At the HSE06 hybrid DFT level, MoOS in F-43m, cubic shows a net magnetic moment of 0.7 μB per atom. According to DFT (PBE), FeCoB2 in Pmn21, orthorhombic has a net magnetic moment of 0.3 μB per atom. At the r2SCAN+rVV10 level, MnZnS2 in Cm, monoclinic ((001) biaxial strain, ε = -0.5%) shows a net magnetic moment of 0.0 μB per atom. According to DFT (PBE), Fe7Co in Im-3m, cubic (-3% [110] uniaxial strain) has a net magnetic moment of 2.3 μB per atom. According to DFT (PBE), MgP2Mo2O10 in P1, triclinic has a net magnetic moment of 0.3 μB per atom. At the DFT (PBEsol) level, FePtNi2 in Pmmm, orthorhombic shows a net magnetic moment of 1.1 μB per atom. According to DFT (PBE), nickel sulphide in Cmc21, orthorhombic (using the MnS cell parameters) has a net magnetic moment of 0.0 μB per atom. According to HSE06 hybrid DFT, MnBi2Se4 in C2/m, monoclinic has a net magnetic moment of 0.7 μB per atom. According to r2SCAN meta-GGA, Fe2MnAs2O10 in Fddd, orthorhombic has a net magnetic moment of 0.9 μB per atom. At the r2SCAN meta-GGA level, Sr7FeIr2O12 in R32, rhombohedral shows a net magnetic moment of 0.2 μB per atom. At the DFT (PBE) level, ordered Mn3Al0.5In0.5 in Pm-3, cubic shows a net magnetic moment of 0.5 μB per atom. At the HSE06 hybrid DFT level, BaMnSb2 in I4/mmm, tetragonal (under uniaxial strain of +1.5% in the [110] direction, other dimensions fixed) shows a net magnetic moment of 0.0 μB per atom. According to PBE+D2, rutile-type iron difluoride ((001) biaxial strain, ε = -1%) has a net magnetic moment of 0.0 μB per atom. Experiment gives FeF2 (amorphous) a saturation moment per atom of 1.3 μB (film, approximate; saturated at high field, below 21 K, magnetization). At the DFT (PBE) level, LuCrGe2 in Cmcm, orthorhombic shows a net magnetic moment of 0.5 μB per atom. According to vdW-DF, Sr2Cu3O4Br2 in I4/mmm, tetragonal (-1% [001] uniaxial strain) has a net magnetic moment of 0.0 μB per atom. At the DFT (PBEsol) level, calcite-type iron(III) borate in R-3c, rhombohedral (remark: not the ground state) shows a net magnetic moment of 0.9 μB per atom. At the r2SCAN meta-GGA level, Ca3TiCAs2 in P-6m2, hexagonal (at 2 gigapascals) (remark: not the ground state) shows a net magnetic moment of 0.2 μB per atom. At the r2SCAN meta-GGA level, Heusler MnPd2Ge in Fm-3m, cubic shows a net magnetic moment of 1.1 μB per atom. In experiments on MnPd2Ge (Fm-3m), the saturation moment per atom is 0.8 μB. According to DFT (PBEsol), EuGaAl3 in I-4m2, tetragonal (+2% biaxial strain in (001), no Poisson relaxation) has a net magnetic moment of 1.4 μB per atom. According to DFT (PBE), La2HfCo16 in R3m, rhombohedral has a net magnetic moment of 1.1 μB per atom. According to DFT-LDA, TaVS5 in Pmm2, orthorhombic has a net magnetic moment of 0.0 μB per atom. At the DFT (PBE) level, TiCrCN in R3m (on the lattice of TiMoCN) shows a net magnetic moment of 0.6 μB per atom. At the AM05 level, perovskite RbMnF3 in Pm-3m (+2% biaxial strain in the (001) plane, other dimensions held) shows a net magnetic moment of 0.0 μB per atom. According to r2SCAN meta-GGA, AlTiO3 in P3m1, trigonal (at 4.5 gigapascals) has a net magnetic moment of 0.2 μB per atom.